Calculated properties

r2SCAN predicts that dilute-limit P incorporation in Ge2 Rh2 Th1 (space group No. 139) (remark: it replaces Ge; with a chemical potential of -0.73 eV for the replaced atom) has a heat of solution with respect to the pure elemental solute of -1.34 eV.
r2SCAN gives dilute-limit Mn incorporation in orthorhombic CoSe₂ (space group No. 58) (remark: it replaces Co; with a chemical potential of -1.01 eV for the replaced atom) a heat of solution with respect to the pure elemental solute of -1.09 eV.
r2SCAN gives a dilute Au solute in ThSi2-type YSi2 (space group I41/amd) (remark: it replaces Si; with a chemical potential of 0.0 eV for the replaced atom) a heat of solution with respect to the pure elemental solute of -1.85 eV.
r2SCAN predicts that dilute-limit Co incorporation in Al1 O1 Ti2 (space group No. 194) (remark: it replaces Al; with a chemical potential of -0.72 eV for the replaced atom) has a heat of solution with respect to the pure elemental solute of 0.68 eV.
r2SCAN predicts that dilute-limit Cu incorporation in Cr23C6-type Co₂₃B₆ (remark: it replaces Co; with a chemical potential of 0.0 eV for the replaced atom) has a heat of solution with respect to the pure elemental solute of 0.07 eV.
r2SCAN predicts that dilute-limit W incorporation in As1 Nb1 (space group No. 109) (remark: it replaces Nb; with a chemical potential of -1.35 eV for the replaced atom) has a heat of solution with respect to the pure elemental solute of 0.38 eV.
r2SCAN+rVV10 gives dilute-limit Ba incorporation in In3 Te4 (space group No. 166) (remark: it replaces In; with a chemical potential of -0.52 eV for the replaced atom) a heat of solution with respect to the pure elemental solute of -2.57 eV.
r2SCAN gives a dilute Mo solute in MnPt (space group P4/mmm) (remark: it replaces Mn; with a chemical potential of -1.23 eV for the replaced atom) a heat of solution with respect to the pure elemental solute of 0.27 eV.
r2SCAN gives dilute-limit Te incorporation in hexagonal V₅Si₃ (remark: it replaces Si; with a chemical potential of -0.92 eV for the replaced atom) a heat of solution with respect to the pure elemental solute of 1.40 eV.
r2SCAN predicts that dilute-limit Al incorporation in B1 N2 Ti4 (space group No. 63) (remark: it replaces B; with a chemical potential of -1.49 eV for the replaced atom) has a heat of solution with respect to the pure elemental solute of 0.50 eV.
r2SCAN gives a dilute Ba solute in Ti7SiN8 (space group Fm-3m) (remark: it replaces Ti; with a chemical potential of -1.64 eV for the replaced atom) a heat of solution with respect to the pure elemental solute of 2.85 eV.
r2SCAN gives dilute boron on the silicon site (B_Si) in orthorhombic Pt₃Si (remark: with a chemical potential of -2.41 eV for the replaced atom) a heat of solution with respect to the pure elemental solute of -0.96 eV.